Task: estimate the PBEsol result for CdTe (-2% biaxial strain in the (001) plane).
Answer: lowest optical phonon at the zone centre (negative if imaginary) 143.5 cm⁻¹

Q: What does PBE give for LuAlO3 (space group No. 167)?
A: The lowest optical phonon at the zone centre (negative if imaginary) is -89.85 cm⁻¹.

As measured, unstrained BN (cubic) has an electronic permittivity of 4.5 (polycrystal, 298 K, hot-pressed compact of crystallites, infrared reflectivity oscillator analysis).
Task: estimate the PBEsol result for w-BN (space group No. 186) (+3% uniaxial strain along [11-20]).
Answer: lowest optical phonon at the zone centre (negative if imaginary) 464.6 cm⁻¹ and mean electronic relative permittivity 4.668

Task: estimate the MACE-MPA-0 (machine-learned potential) result for ZrPtSi (space group No. 62) (+1.5% biaxial strain in the (001) plane).
Answer: lowest optical phonon at the zone centre (negative if imaginary) 77.83 cm⁻¹